Simulation summary

La2CuSbS5 in Cmc21 by r²SCAN → hull distance 92 meV atom⁻¹, cohesion energy 4.68 eV/atom, density 4.89 g/cm3, formation energy per atom including spin-orbit coupling -1.448 eV/atom
K3ScSb2 in Ibam by r²SCAN+rVV10 → Sc–Sb nearest-neighbor distance 2.88 Å, K–Sb nearest-neighbor distance 3.49 Å
niobium dioxyfluoride (NbO<sub>2</sub>F) in Imma, orthorhombic by r²SCAN → occupation n_4d per Nb atom 2.4, centre of gravity of the occupied Nb 4d states with respect to the top of the valence band -3.65 eV, occupation n_2p per O atom 4.8, centre of gravity of the occupied O 2p states with respect to the top of the valence band -2.00 eV, occupation n_2p per F atom 5.5, centre of gravity of the occupied F 2p states with respect to the top of the valence band -4.22 eV
Y<sub>2</sub>ScIn<sub>3</sub>Se<sub>6</sub> in C2/m, monoclinic by r²SCAN + spin-orbit coupling → valence-band spin-splitting energy 0.00 meV, k-linear spin-splitting coefficient of the valence band 0.00 eV Å, conduction-band spin splitting Δ<sub>c</sub> 0.00 meV, conduction-band spin-splitting constant α 0.00 eV Å